Calculated properties

Task: estimate the r2SCAN meta-GGA result for Co3GdBaB3F (No. 129).
Answer: density 7.11 g/cm³, energy above competing phases 46 meV/atom, cohesive energy 5.40 eV/atom and states at Fermi level 0.32 per eV per atom

Q: What does r2SCAN meta-GGA give for Sc8CaSiS10 (No. 2)?
A: The volume is 20.4 Å³ per atom.

Q: What does r2SCAN meta-GGA give for Pd3Ni5 (No. 166)?
A: The density is 10.23 g/cm³, the energy above competing phases is 66 meV/atom, the cohesive energy is 4.39 eV/atom and the states at Fermi level is 1.03 per eV per atom.

Task: estimate the r2SCAN meta-GGA result for Cu3NiReTi3 (No. 99).
Answer: calculated band gap 0.00 eV

Task: estimate the r²SCAN+rVV10 result for AgK2SbTe3 (No. 198).
Answer: energy of formation -0.62 eV per atom

Task: estimate the r²SCAN+rVV10 result for ordered Ba0.5Sr1.5InO3Cl (No. 35).
Answer: binding energy of a hydrogen-like donor 34.85 meV, orbital radius of a hydrogen-like donor 13.5 Å and static permittivity that screens a point charge 15.4

Q: What does r2SCAN meta-GGA give for Ru3Ti2Zr (No. 65)?
A: The mean energy of a set of vacancies is 2.26 eV.

Q: What does r2SCAN meta-GGA give for Ti2Ge2N (P63/mmc)?
A: The bulk modulus is 152 GPa.

Task: estimate the r²SCAN+rVV10 result for CsSi9P3 (No. 59).
Answer: density 2.74 g/cm³, energy above competing phases 15 meV/atom and cohesive energy 4.42 eV/atom

Task: estimate the r2SCAN meta-GGA result for CdScTeS (I4/mmm).
Answer: bulk modulus 45 GPa

Task: estimate the r²SCAN+rVV10 result for Na2PdSe2 (Immm).
Answer: density 4.74 g/cm³, energy above competing phases 13 meV/atom and cohesive energy 3.35 eV/atom

Task: estimate the r²SCAN+rVV10 result for In4BaCs2B4N4 (No. 187).
Answer: net moment 0.00 μB per atom

Task: estimate the the study of adsorption in HSE06 (starting from r²SCAN's structures) result for CuPdZr4Ge4P2S2(001) surface (No. 115).
Answer: adsorption energy of H by HSE06 0.95 eV, adsorption energy of CO by HSE06 -0.40 eV and adsorption energy of H less that of CO by HSE06 1.35 eV

Task: estimate the r2SCAN meta-GGA result for Er3ZnN (Pnma) (remark: 4f moments left out).
Answer: net moment 0.00 μB per atom

Q: What does DFT (PBEsol) give for LaYO2 (R-3m)?
A: The energy of formation is -2.88 eV per atom.

Q: What does r2SCAN meta-GGA give for Sr5Rh16O32 (P2/m)?
A: The bulk modulus is 103 GPa.